| Compound | Symmetry | Theory | Volume [Å³/atom] |
|---|---|---|---|
| Cs2Ge4O9 | P6_3/m, no. 176 | r²SCANh | 14.9 |